Simulation summary

Calculations on the gas-phase ligand exchange HfI4 + SiH2Cl2 → HfHI3 + SiHCl2I with transition-state theory with Eckart tunneling on PW6B95-D3(BJ)//ωB97X-D3(BJ) (remark: not checked against measurements) yield a base-10 logarithm of the limiting high-pressure rate constant k$_{∞}$ in cm³ molecule⁻¹ s⁻¹ at 100 °C of -26.9, a base-10 logarithm of the limiting high-pressure rate constant k$_{∞}$ in cm³ molecule⁻¹ s⁻¹ at 200 °C of -24.4, a base-10 logarithm of the limiting high-pressure rate constant k$_{∞}$ in cm³ molecule⁻¹ s⁻¹ at 300 °C of -22.7 and a base-10 logarithm of the limiting high-pressure rate constant k$_{∞}$ in cm³ molecule⁻¹ s⁻¹ at 400 °C of -21.5.

Calculations on the etch step *Hf + *OH + HF(g) + NH3(g) → *Hf-F + H2O(g) + NH3(g) (HF turning OH into H2O, with NH3 as the proton's relay) on hydroxylated monoclinic HfO2(001), with 7.6 bridging OH per nm² (1.06 nm² cell) with r2SCAN+rVV10 (remark: not checked against measurements; a barrierless path may exist; a higher saddle may lie on the way; the product is barely a minimum; the saddle covers only a later part of the step; the saddle covers only part of the step) yield a reverse barrier height referenced to the adsorbed products of 0.01 eV.

With rev-vdW-DF2, we obtain for an ordered monolayer of the phosphonic acid C11H23O3P (R-PO(OH)2 → RPO3H* + ½ H2, R = undec-10-enyl) on pristine Ag(111) (packing density 4.63 molecules/nm², 1 per supercell) (remark: this kind of calculation missed its lab check; such tilts were far too large) a tail tilt angle θ from the surface normal of 37 °.

Calculations on an O atom (bonded to 3 In and 1 Ga; 3.49 Å from the defect) at interstitial H (charge +1; as a hydroxyl; nearest metals In at 2.5 Å, In at 2.7 Å, In at 2.9 Å, In at 3.2 Å and In at 3.3 Å) in amorphous In-Ga oxide (In:Ga = 3:1) with r2SCAN meta-GGA (remark: such values missed their lab check; a learned potential made the glass) yield a ¹⁷O quadrupolar coupling constant C_Q of 1.96 MHz and an electric field gradient asymmetry parameter of 0.56.

With ωB97X-D3(BJ), we obtain for gaseous GaMe3(thf)⁻ (doublet, in loosely held pieces, anion of: trimethyl(tetrahydrofuran)gallium) (remark: the ion is at best metastable) a Hirshfeld charge of the gallium atom of 0.08 e and a Hirshfeld spin population on the Ga atom of 0.68.

Calculations on the band of the La-O stretch of O bonded to Hf and three La (the higher in wavenumber of 2 such; one mode per cell) at the reacting site after the step O-H* + O-HfCl3* → (O)2HfCl2* + HCl (earlier: HfCl4 binds at O-H and loses Cl as HCl) on hydroxyl-terminated hexagonal La$_{2}$O$_{3}$(0001) with a surface OH density of 10.0 nm⁻² (A$_{cell}$ = 1.2 nm²) with rev-vdW-DF2 (remark: not checked against measurements; one of several forms of this termination; the product may have lower forms; less sure, as it couples to atoms that were held) yield an absolute IR intensity A per cell (E-field perpendicular to the surface) of 27 km/mol.

With ωB97X-D3(BJ), we obtain for the gas-phase protolysis Ru(OH)F4 + H2O → Ru(OH)2F3 + HF an entropy change from the separated reactants to the quartet transition state at 298 K and 1 bar of -166.1 J/(mol K) and a zero-point contribution to the activation enthalpy from separated reactants, quartet path of 5.0 kJ mol⁻¹.

With r2SCAN meta-GGA, we obtain for Sn-site Zn in rutile SnO$_{2}$ (spin-polarized, total moment 2 μB at charge state 0 and 1 μB at charge state -1) (remark: the same atoms are lower as another defect; such values missed their lab check) an effective harmonic phonon energy of the q = 0 potential energy curve in the 0/-1 configuration coordinate diagram of 26 meV, an E$_{rel}$ (q = -1, from the q = 0 geometry) of 0.35 eV, a Huang–Rhys factor in charge state -1, starting from the geometry of charge state 0 of 5.6, an effective harmonic phonon energy of the q = -1 potential energy curve in the 0/-1 configuration coordinate diagram of 34 meV and a full width at half maximum of the emission band at 0 K for electron capture at charge 0 of 0.37 eV.